Calculated properties

HfO2 on SiO2 (both amorphous), Si atom (bonded to 4 O at 1.58 to 1.71 Å; 3.1 Å from the defect's centre; 0.4 Å into the amorphous SiO2 from the interface) at interstitial H (charge +1; 2.3 Å into the amorphous SiO2 from the interface) in a stack
functional: r2SCAN ΔSCF on HSE06 geometries
remark: atoms' shifts narrowly missed their lab check; one small model of the interface; includes a wider rearrangement of the stack; atoms move off their sites; the frozen core made Si's shifts 12% too large in test molecules
core-level Si 2p binding-energy shift (relative to the mean line inside the amorphous SiO2 without the defect): -0.01 eV

cubic SiC (3C, F-43m) with 6.25% of the carbon atoms replaced by boron (3.0×10²¹ cm⁻³), periodic dopants in the neutral charge state, lattice vectors of the r2SCAN-relaxed undoped host, spin-orbit effects omitted
functional: r2SCAN
remark: not checked against measurements
Fermi level below the valence band edge (undoped host with as many holes in jellium): 0.261 eV

gas-phase reaction Ba(guan)2 → Ba(guan) + guan, guan: N,N'-diisopropyl-2-dimethylamidoguanidinato
functional: a collision-limit estimate on r2SCAN-D4//PBE0-D3(BJ)
remark: not checked against measurements
log10 of an upper bound on the high-pressure rate constant in s⁻¹ (200 °C): -18.5
log10 of an upper bound on the high-pressure rate constant in s⁻¹ (300 °C): -11.6
log10 of an upper bound on the high-pressure rate constant in s⁻¹ (400 °C): -6.8

(101) face of alpha-cristobalite SiO2 carrying 4.9 hydroxyls per square nanometre as single silanols, surface O atom (bonded to Si, and to Mg of the adsorbate; 0.3 Å below the adsorbate-free surface's top heavy atom) beside the adsorbed product of the step Mg-O-H* + Hf(NMe2)4 → Mg-O-Hf(NMe2)3* + HNMe2 (earlier: MgCp2 binds at O-H and loses Cp as CpH, then H2O replaces the grafted group's Cp with OH, releasing CpH), adsorbed at a surface density of 0.61 × 10¹⁴ per cm²
functional: PBEsol ΔSCF on r2SCAN+rVV10 geometries
remark: its lab check passed, but had no case like this; the product may have lower forms
core-level O 1s binding energy (from the vacuum level of the adsorbate-free surface, calibrated to one measured line): 535.81 eV
core-level O 1s binding-energy shift (relative to the substrate's own line): -2.13 eV

electron-impact ion-pair formation from gas-phase ZnH(NH2) yielding ZnH⁺ and NH2⁻
functional: PBE0-D3(BJ)//ωB97X-D3(BJ)
remark: not checked against measurements
thermochemical threshold energy at 0 K: 10.86 eV

amorphous Si3N4 film surface with NH2 and NH site densities of 4.3 and 4.3 nm⁻², respectively, reaction [C5H9O2]* + MoO2Cl2 → Cl* + [C5H9O2]MoO2Cl at a full inhibitor layer of pivalic acid (bound by tBuCOOH + NH2* → C5H9O2* + NH3; 3.4 per nm²), cell footprint 1.16 nm²
functional: optB88-vdW//r2SCAN+rVV10
remark: not checked against measurements; its edge-sharing tetrahedra may be unusually reactive; one patch of a glass that a learned potential made; the slab has a lower form
reaction energy (from the separated reactants to the separated products): 0.47 eV

H-covered (0001) surface of 4H-SiC, reaction SiH4(g) + H* → SiH3* + H2(g) (exchange with a surface group; the molecule's Si atom gives one of its own H atoms to the leaving group, and takes the surface's) at a surface Si atom, cell cross-section 0.98 nm² parallel to the surface
functional: ωB97M-V//r2SCAN+rVV10
remark: not checked against measurements; the saddle covers only part of the step
activation barrier (from the adsorbed state): 2.51 eV
transition-state energy (relative to the separated reactants): 2.34 eV
reverse barrier (from the adsorbed products): 0.54 eV
overall barrier (largest rise from any state to a later one, desorption included): 2.51 eV

single Sn adatom on clean TiN(100)
functional: rev-vdW-DF2
remark: the same calculation in r2SCAN+rVV10 missed its lab check on metal adatoms; the program warned about an electronic state
adsorption energy from the free atom (negative if bound): -2.877 eV